First-principles data

## CdAlInO4 (space group Imma)
DFT (PBEsol) results
remark: doubtful: it includes the strain energy of another functional's geometry
mixing enthalpy with respect to Fd-3m CdIn2O4 and Fd-3m CdAl2O4: 30.14 meV atom⁻¹